Computed values

formula & symmetry & theory & result \\
\hline
Na4H2O & Pbam & r²SCAN & conduction-band density-of-states effective mass 0.56 m0; effective density of states at the conduction band edge at 300 K 1.1e+19 cm^-3; energy distance from the lowest conduction band to the next 0.87 eV; hole effective mass 3.1 m0; m$_h$* (DOS) 15 m0; valence-band effective DOS at 300 K 1.5e+21 cm^-3 \\
silver gallium chromium sulfide (AgGaCr$_4$S$_8$) & F$\bar{4}$3m & r²SCAN & conduction-band density-of-states effective mass 0.46 m0; effective density of states at the conduction band edge at 300 K 7.9e+18 cm^-3; spacing of the two lowest conduction bands in the spin channel of the CBM 0.50 eV; hole effective mass 3.1 m0; m$_h$* (DOS) 7.2 m0; valence-band effective DOS at 300 K 4.9e+20 cm^-3 \\